First-principles data

optB88-vdW//r²SCAN+rVV10 gives the reaction O-H* + Mo(PhEt)2 → O-Mo(PhEt)(PhEt·H)* (Mo(PhEt)2 = bis(ethylbenzene)molybdenum) at a full inhibitor layer of acetic acid (bound by AcOH + OH* → C2H3O2* + H2O; 3.4 per nm²) on amorphous SiO₂ film surface with an areal OH density of 4.1/nm² (surface cell area 1.45 nm²) (remark: not checked against measurements; a spectator ligand has slipped on or left its metal; one patch of a glass that a learned potential made; the slab has a lower form) a transition-state energy referenced to the reactants at infinite separation of 0.87 eV, an energy barrier with respect to the adsorbed state of 1.85 eV, a transition-state energy difference between the inhibited and uninhibited surfaces (inhibited − uninhibited, each at its best site) of 1.37 eV and an energy change of reaction from isolated reactants to adsorbed products of 0.89 eV.